At the DFT (r2SCAN) level, a (010)-oriented surface of Al2B2N3P (space group Cm, no. 8) (slab thickness = 6.7 Å) shows an ionisation energy of 5.09 eV. According to PBEsol+D3(BJ), a thin film exposing the (11-20) face of ordered GaAs0.5Sb0.5 (parent-cubic {110} orientation, thickness of about 8 Å, with replacement of the outermost arsenic by phosphorus) has an ionisation energy of 4.75 eV.